DFT results

When the reaction Zn-O + NH3 → Zn-NH2 + H-O of one molecule with one Zn-O bond in glassy ZnSnO₃ (at one 2.01 Å bond picked for a low transition state, with the attacked Zn bonded to 4 O, and the leaving O to 2 Sn and 1 Zn at angles of 98° and 132° to the bond, with the molecule beside it, before it reacts) is calculated with r2SCAN+rVV10 (remark: a learned potential made the glass; other bonds change too), the Zn(attacked)–O(leaving) distance is 3.50 angstrom, the Zn–N_mol distance at the attacked Zn is 1.97 angstrom, the N(molecule)–H(transferred) distance is 1.03 angstrom and the distance of the transferred hydrogen atom from the leaving oxygen atom is 1.82 angstrom.
We ran r2SCAN+rVV10 on the reaction Zn-O + HBr → Zn-Br + H-O of one molecule with one Zn-O bond in glassy InGaZnO₄ (product, at a typical 2.01 Å Zn–O bond, attacked Zn bonded to 4 O, leaving O to 2 Zn and 2 In at 107°, 118° and 127° to the bond) (remark: a learned potential made the glass; other bonds change too; the molecule falls apart with no barrier) and found that its Zn(attacked)–O(leaving) distance is 2.87 angstrom, its Zn–Br_mol distance at the attacked Zn is 2.86 angstrom, its Br(molecule)–H(transferred) distance is 2.12 angstrom and its distance of the transferred hydrogen atom from the leaving oxygen atom is 0.97 angstrom.